Formula  Symmetry  Functional  Remark  Highest-frequency Γ mode without LO–TO splitting [cm⁻¹]
Ag1 Co3 Nb2  #40  PBEsol  without LO-TO splitting  337
Zr5NbC6  C2/m  PBEsol  without LO-TO splitting  678
Mg3Hf2TiN6  C2/m  PBEsol  without LO-TO splitting  677
W2Co3Ni3  R32  MACE-MPA-0 (machine-learned potential)  without LO-TO splitting  338
Ta2W2C3Si  C2/m  PET-MAD-S 1.6 (machine-learned potential)  without LO-TO splitting  669
Hf1 Mo1 O4  #141  PET-OMat-S (machine-learned potential)  without LO-TO splitting  682
C2 Hf3 Nb1 Si2  #156  PBEsol  without LO-TO splitting  603
Cr1 N2 Nb2 Ta1  #129  MACE-MPA-0 (machine-learned potential)  without LO-TO splitting  556
Ge4 La1 Ni2 Y1  #38  PBEsol  without LO-TO splitting  296
V2PtSi2  P4/mbm  PBEsol  without LO-TO splitting  523
Co2 Fe3 Ni1 Pt4  #25  PBEsol  without LO-TO splitting  258
Al1 Ba1 Si2 Zn1  #119  MACE-MPA-0 (machine-learned potential)  doubtful: it relaxed to a cell whose proportions differ from the given one's by over 8%; without LO-TO splitting  288
Sc2ZrNiAu2Al3  Amm2  PBEsol  without LO-TO splitting  312
Cd2 Ge1 Se4  #121  PET-MAD-S 1.6 (machine-learned potential)  without LO-TO splitting  274
B2 Ir1 La2 N2 Rh1  #115  PET-OMAD-S (machine-learned potential)  without LO-TO splitting  980
PtAuAg2  R-3m  PET-OMat-S (machine-learned potential)  without LO-TO splitting  169